First-principles data

Q: What does r²SCAN+rVV10 give for FeOF (space group Pca2$_{1}$)?
A: The density ρ is 4.72 g/cm3, the energy relative to the most stable decomposition products is -8 meV per atom and the atomisation energy per atom is 5.03 eV atom⁻¹.
When FeOF (rutile, P42/mnm) is measured, the density is 4.55 g/cm³ (single crystal, X-ray density, X-ray cell).